- AlN (0001) surface, H-covered, neutral Sb atom on N's site, H on three top atoms in four, 1.00 nm² cell: r2SCAN+rVV10 (remark: includes a rearrangement of the surface; charges from the smooth valence density) Bader charge of the Sb atom (in the second atomic layer) -1.64 e, Bader charge of the Sb atom (in the fourth atomic layer) -2.14 e